| crystal | case | theory | remark | result |
|---|---|---|---|---|
| w-aluminium nitride | point defect Zn_Al, charge 0, spin 1/2, about C3v symmetry, nucleus: N with 3 Al at 1.90 Å and 1 Zn at 2.23 Å, with the most spin | r2SCAN on HSE06 geometries | - | ¹⁴N NQCC 4.75 MHz; spin-up minus spin-down electron count in the atom's Voronoi cell 0.540 electrons |
| h-boron nitride | Si_B-B_N, at the measured lattice, charge 0, spin 1/2, about Cs symmetry, nucleus: N with 3 B at 1.43 to 1.46 Å, 2.54 Å from the atom with the most spin, mean of 2 alike | PBEsol on HSE06 geometries | the sign means little, as η is near 1 | ¹⁴N NQCC 0.64 MHz |
| hexagonal gallium mononitride | point defect Pd_Ga, charge -1, spin 1, about Cs symmetry, nucleus: N with 3 Ga at 1.87 to 1.91 Å and 1 Pd at 2.15 Å, 2.15 Å from the atom with the most spin, mean of 2 alike | r2SCAN on HSE06 geometries | - | ¹⁴N NQCC -1.00 MHz; spin-up minus spin-down electron count in the atom's Voronoi cell 0.123 electrons |